Computed values

α-cristobalite SiO2(101) with 4.9 single silanols per nm², loss peak (mostly the bend of CH bonded to two C and Ru) in the infrared difference spectrum (after less before, reacting groups only, field normal to the surface, 20 cm-1 line width) of the step O-Ru(C5H5)(CO)2* + H2O → O-Ru(OH)(CO)2* + CpH (earlier: RuCpEt(CO)2 binds at O-H and loses Et as C2H6), 1.6 nm² cell / r2SCAN+rVV10 (remark: such values missed their lab check in r2SCAN+rVV10; the product may have lower forms) / band position (harmonic approximation) 1449 cm-1
anatase TiO2:S (1 S_O per 16 f.u.), stress-free, space group P1, the ideal anatase cell's axes a ≤ b / r2SCAN+rVV10 (remark: not checked against measurements; functionals give different space groups; the cell is polar, so this may be a frozen ferroelectric's response; includes local shifts around the defects) / ionic polarisation using formal charges 7.8 μC cm⁻²
C in Fd-3m, Na on C's site, charge +1, 2 unpaired electrons / PBEsol (partly with r2SCAN force constants) + T-matrix (remark: not checked against measurements; leaves out scattering by the defect's spin or reorientation; rough, as its spin state depends on the k-points; sensitive to a small gap between the defect's levels) / minimum resonant phonon-scattering frequency, sharp or broad, from the phase shifts δ(ω) 5.3 THz
InAlP2 in space group P-4m2 doped to 6.8×10²⁰ cm⁻³ with C on the P sublattice (3.12% of sites), ordered alloy, periodic dopants in charge state q = 0, undoped lattice parameters from r2SCAN, w/o SOC / r2SCAN meta-GGA (remark: the same calculation in HSE06 missed its lab check) / m*_opt (holes) 0.683 m_e / intraband plasma frequency 1.17 eV
amorphous In-Ga-Zn oxide (In:Ga:Zn = 2:3:1), O atom (bonded to 1 In and 2 Ga; 2.92 Å from the defect) at an O vacancy holding two H (charge +2; as one H on metal and a hydroxyl; the missing O was bonded to 1 In and 2 Ga; nearest metals Ga at 1.8 Å, In at 2.2 Å, Ga at 2.5 Å, Ga at 3.4 Å and Ga at 3.8 Å) / HSE06 on r2SCAN geometries (remark: such values missed their lab check; a learned potential made the glass) / ¹⁷O quadrupole coupling constant (C_Q) 6.09 MHz
hexagonal ZrB2 in P6/mmm, no. 191, bismuth-for-boron substitution (Bi_B), chemical potentials bounded by the elemental phases or spontaneous vacancy formation, competing compounds not considered / r2SCAN meta-GGA (remark: not checked against measurements; may not be converged with the cell's size) / solution energy of Bi under Zr-rich conditions, relative to bulk Bi 8.43 eV / solution energy of Bi under B-rich conditions, relative to bulk Bi 10.03 eV
ZrSiO4 in I41/amd, interstitial Mn / r2SCAN meta-GGA (remark: a lower state may be missing) / no. of unpaired electrons for defect charge +4 3 / no. of unpaired electrons for defect charge +3 4 / no. of unpaired electrons for defect charge +2 5 / no. of unpaired electrons for defect charge +1 4 / no. of unpaired electrons for defect charge 0 3 / no. of unpaired electrons for defect charge -3 0.0
zinc blende InP, vacancy-phosphorus pair (V_In–P_In), charge 0, spin 1/2, about Cs symmetry, nucleus: In with 4 P at 2.51 to 2.73 Å, 6.27 Å from the atom with the most spin, mean of 2 alike / HSE06 hybrid DFT (remark: a lower, rearranged state exists) / spin-up minus spin-down electron count in the atom's Voronoi cell 0.007 electrons / spin-up minus spin-down s occupation in the atom's PAW sphere 0.002 electrons / l = 1 component of the spin population in the atom's PAW sphere 0.005 electrons / atomic d spin population ρd (PAW sphere) 0.001 electrons
bare Re(0001), ordered monolayer of the amine C12H27N (R-NH2 → RNH2*, R = dodecyl), 5.08 molecules per nm², 1 per cell / BEEF-vdW on rev-vdW-DF2 geometries (remark: this kind of calculation missed its lab check; such changes were mostly too negative) / work function change upon coating -3.03 eV
gaseous BBr3, name: boron tribromide / G0W0@ωB97X-D3(BJ)//ωB97X-D3(BJ) (remark: not checked against measurements) / IE of occupied level 6, numbered from the top with degenerate levels merged 24.6 eV / IE of occupied level 7, numbered from the top with degenerate levels merged 26.0 eV
Al/P co-substituted Pca2₁ Hf0.5Zr0.5O2 (Al on 6.25% of cation sites, P on 6.25% of cation sites), zero stress, single Hf14Zr14Al2P2O64 SQS, single domain, axis 1 ∥ long axis, axis 3 ∥ P (fluorite reference) / HSE06 hybrid DFT (remark: not checked against measurements; functionals disagree widely) / stress-form piezoelectric constant (e33) -1.02 C/m²
amorphous gallium-zinc oxide (5:1 Ga:Zn), metal atom (of those within 4 Å) whose 1s level changes most at an O vacancy (charge +2) / LAK ΔSCF on r2SCAN geometries (remark: not checked against measurements; a learned potential made the glass; most sites include a lasting rearrangement of the glass) / dispersion (1 s.d.) of zinc 2p core-level shifts among the 7 such sites occupied by zinc 0.45 eV
H3PO4 etching of the Sn-O bond of the Sn(OH)3-OIn(OH)2(H2O) cluster (model of an In, Ga, Zn or Sn oxide, e.g. IGZO or ITO) in water, plus 3 explicit H2O, etchant conc. 1 M, route beginning with attachment of the incoming group to the metal / ωB97M-V/SMD//B3LYP-D4 (remark: this method missed its lab check; the change with temperature is unreliable; the metal has fewer neighbors than in many solids, so may react far more easily than its film; the metal may hold too few waters; ωB97M-V's barriers on metals are below measured ones; forms with a further bridge, which can be much lower, were left out) / effective activation Gibbs energy at 80 °C (maximum rise above the lowest preceding minimum, reactants and off-path minima included) 64.1 kJ/mol / log10 k (Eyring, per bond, k in s⁻¹, 80 °C, 1 M etchant) 3.4 / effective activation Gibbs energy at 160 °C (maximum rise above the lowest preceding minimum, reactants and off-path minima included) 65.9 kJ/mol / log10 k (Eyring, per bond, k in s⁻¹, 160 °C, 1 M etchant) 5.0
clean Ru(0001), band of the symmetric Ru-C stretch of CH3 bonded to three Ru (one mode per cell) at the reacting site after the step NMe2* → NMe* + CH3* (earlier: NMe2 is adsorbed alone), in-plane cell area of 1.0 nm² / rev-vdW-DF2 (remark: the product may have lower forms) / avg. bond length (stretching bonds) 2.291 Å
polar Pca2₁ phase of Hf0.5Zr0.5O2 with 3.12 cat.% Ba and compensating vacancies on 1.56% of O sites, (111) film, 0% biaxial strain, Zr16Hf15BaO63 SQS cell, homogeneous polarization switching via Pbcm with O crossing the cation planes / r2SCAN+rVV10 / volume per cation site (TS) 33.27 Å3 / theoretical bandgap (at the transition state) 4.1 eV
In-Ga-Zn oxide (amorphous, 3:2:1 metal atomic ratio), O atom (of a hydroxyl; neighbours Zn at 2.04 Å (which has 5 O), Zn at 2.15 Å (3 O), In at 2.51 Å (6 O); H at 0.993 Å; 0.99 Å from the defect) at interstitial H (charge -1; as a hydroxyl; nearest metals Zn at 2.2 Å, Zn at 2.4 Å, Zn at 2.5 Å, In at 3.0 Å and In at 3.1 Å) / r2SCAN meta-GGA (remark: not checked against measurements; a learned potential made the glass; the structure isn't a minimum in HSE06; it may ionize in a larger cell; metals trap two of the electrons, and in HSE06 such forms are almost never as stable as charge +1; without the cell's charged background, about 0.2 eV higher per unit of positive charge; with the core hole its sign may differ) / O 1s XPS binding energy shift (initial-state approximation) referenced to the mean of all O sites in the defect-free film 0.33 eV / initial-state ΔBE(O 1s) vs. the same atom without the defect 0.76 eV
the reaction HCOOH* → CHOH* + O* on Mo(110) precovered with 4.5 N(CH3)2 per nm², 1.12 nm² cell / optB88-vdW//rev-vdW-DF2 (remark: not checked against measurements; the layer rearranges into a higher form than its reference, and a lower one may exist) / ΔE_rxn (species adsorbed separately) -1.40 eV
otherwise H-covered Si(110), reaction F* + H* → HF(g) (recombinative desorption) at two top atoms that face each other across a trough (Ge-F and Ge-H), 1.25 nm² cell / r2SCAN+rVV10 / d(F–H) at the TS (bond formed) 0.95 Å / d(Ge–H) at the TS (bond cleaved) 2.35 Å / d(Ge–F) at the TS (bond cleaved) 2.94 Å / lower bound on the imaginary frequency of the transition state 98 cm-1
β-Si3N4(0001) with 6.0 NH2 and 6.0 NH per nm², etch step (*N)2(*NH)Si(NH2) + HF(g) + HF(g) → (*N)(*NH)SiF(NH2) + *NH + HF(g) (HF breaking the Si-N back bond (to *N), with a second HF as the proton's relay), 1.50 nm² cell / HSE06-D3(BJ)//r2SCAN+rVV10 (remark: not checked against measurements) / overall reaction energy, separated reactants to separated products 0.71 eV / best-site net reaction energy including product desorption, relative to the separated reactants -0.21 eV / final-state energy before desorption, relative to the separated reactants 0.44 eV
α-quartz GeO2 in P3_121, no. 152, nitrogen-nitrogen pair (N_O–N_O), charge -1, spin 1/2, about C1 symmetry, nucleus: Ge with 3 O at 1.74 to 1.76 Å and 1 N at 1.81 Å, 1.81 Å from the atom with the most spin / PBEsol on HSE06 geometries (remark: this charge is never the stable one; the isotropic part lacks core polarization) / ⁷³Ge isotropic HF parameter a 19.3 MHz / ⁷³Ge axial hyperfine parameter b (defined by A∥ = a + 2b) -0.54 MHz
wurtzite ZnO in P6_3mc, no. 186, phosphorus-for-oxygen substitution (P_O), total magnetization (μB): 0 for q = +5, 1 for q = +4, metastable minimum for q = +5 / r2SCAN meta-GGA (remark: it has rearranged away from the named sites; the same atoms are lower as another defect; one charge is never the lowest (negative U); an unsure charge correction; this method missed its lab check) / E(4+/5+) - E_VBM 0.23 eV / E_CBM - E(4+/5+) 1.03 eV
WSi2 in I4/mmm, interstitial V / PBEsol on r2SCAN geometries (remark: not checked against measurements; may not be converged with the cell's size) / E_sol(V) vs. bulk V 6.57 eV
lone Ag adatom on stepped Pt(111) at the B step (triangular microfacet) / GGA-PBEsol (remark: the same calculation in r2SCAN+rVV10 missed its lab check on barriers) / terrace hopping barrier, upper terrace 0.118 eV / energy barrier for hops parallel to the step, at its lower edge 0.345 eV / downhill hopping barrier across the step, from the upper edge 0.367 eV / ESB for a descending hop (descent transition state relative to terrace transition state) 0.230 eV
monoclinic ZrO2 in P21/c, Ti on Zr's site next to interstitial O, charge -1, spin 1/2, about C1 symmetry, nucleus: Zr with 7 O at 2.06 to 2.28 Å, 3.2 Å from the atom with the most spin / HSE06 hybrid DFT (remark: this charge is never the stable one; the isotropic part lacks core polarization) / b(⁹¹Zr) (axial hf coupling, A∥ = a + 2b) 0.25 MHz
organosilicate glass (SiCOH) with one methyl group to each Si (modelled as Si22C22O33H66), reaction Si-CH3 + CH3OH → Si-OCH3 + CH4 of one molecule with one Si-CH3 bond, lowest found in a search over such bonds / rev-vdW-DF2 on r2SCAN+rVV10 geometries (remark: the same calculation in r2SCAN+rVV10 missed its lab check on reaction energies; the glass is a bond-switching model) / ΔEr (free gas + empty glass → reacted glass + free gaseous byproduct, < 0 if favorable) -1.30 eV
In-Ga-Zn oxide (amorphous, 1:1:4 metal atomic ratio), 10 non-hydroxyl O atoms (those within 4 Å of the defect) at interstitial H (charge -1; as a hydroxyl; nearest metals Zn at 2.5 Å, In at 2.6 Å, Zn at 2.9 Å, In at 2.9 Å and Zn at 3.4 Å) / r2SCAN meta-GGA (remark: not checked against measurements; a learned potential made the glass; metals trap two of the electrons, and in HSE06 such forms are almost never as stable as charge +1; includes a lasting rearrangement of the glass; without the cell's charged background, about 0.2 eV higher per unit of positive charge) / site-averaged initial-state O 1s CLBE shift relative to the same sites without the defect -0.09 eV
Sb monomer at an A step (square microfacet) on Hf(0001) / RPBE (remark: the same calculation in r2SCAN+rVV10 missed its lab check on barriers; the slab's magnetism may be an artefact) / energy barrier for hops parallel to the step, at its lower edge 0.309 eV / downhill hopping barrier across the step, from the upper edge 0.741 eV / push-out barrier for step descent, from the upper edge 0.442 eV
InGaZnO4 (amorphous, low density, 5.53 g/cm³), O atom (neighbours Ga at 1.89 Å (which has 4 O), Zn at 1.93 Å (4 O), Zn at 1.96 Å (4 O); 2.8 Å from the defect) at an O vacancy holding one H (charge -1; as H on metal; the missing O was bonded to 1 Ga and 2 Zn; nearest metals Zn at 1.2 Å, Zn at 1.8 Å, Ga at 1.9 Å, Zn at 3.3 Å and Ga at 3.8 Å) / LAK ΔSCF on r2SCAN geometries (remark: not checked against measurements; a learned potential made the glass; it may ionize in a larger cell; metals trap two of the electrons, and in HSE06 such forms are almost never as stable as charge +1; without the cell's charged background, about 0.2 eV higher per unit of positive charge) / O 1s core-level binding energy shift relative to the O average in the defect-free film -0.32 eV
ZrHfO4 in Pc, no. 7, lanthanum-aluminum pair (La_Zr–Al_Hf), polar orthorhombic, layer-by-layer Hf/Zr ordering on (001), defect charge -1, total spin 1/2, defect point group ≈ C1 / HSE06 hybrid DFT (remark: this charge is never the stable one) / net spin magnetization summed over all Al sites -0.01 electrons / net spin magnetization summed over all Hf sites 0.00 electrons / net spin magnetization summed over all La sites 0.01 electrons / net spin magnetization summed over all O sites 1.02 electrons / net spin magnetization summed over all Zr sites -0.02 electrons
amorphous indium-zinc oxide (1:5 In:Zn), Zn atom (with a share of the trapped electrons; neighbours O at 1.97, 1.99 and 2.07 Å; nearest metal Zn at 2.51 Å; 1.59 Å from the defect) at an O vacancy (charge 0; the missing O was bonded to 4 Zn; nearest metals Zn at 1.6 Å, Zn at 1.8 Å, Zn at 1.8 Å, Zn at 2.2 Å and Zn at 2.7 Å) / HSE06 on r2SCAN geometries (remark: such values missed their lab check; a learned potential made the glass; it may ionize in a larger cell) / ⁶⁷Zn quadrupolar coupling constant C_Q -21.8 MHz / electric field gradient asymmetry parameter 0.52
cubic MgO in Fm-3m, no. 225, rhenium-for-magnesium substitution (Re_Mg), total spin moment of 1 μB in the 0 charge state and 0 μB in the -1 charge state / HSE06 hybrid DFT (remark: such values missed their lab check) / structural relaxation energy of the q = 0 state from the atomic positions of the q = -1 state 1.18 eV / SHR in charge state 0, from the geometry of charge state -1 15 / effective phonon energy at charge 0, 0/-1 configuration coordinate 73 meV / structural relaxation energy of the q = -1 state from the atomic positions of the q = 0 state 1.20 eV / SHR in charge state -1, from the geometry of charge state 0 16 / effective phonon energy at charge -1, 0/-1 configuration coordinate 71 meV
gaseous Ni(MeCp), name: (methylcyclopentadienyl)nickel / binary-encounter-Bethe (BEB) theory on G0W0 levels//ωB97X-D3(BJ) (remark: not checked against measurements) / peak value of the total electron ionisation cross-section Q_ion 19.9 Å² / electron energy at the ionization cross section maximum 80 eV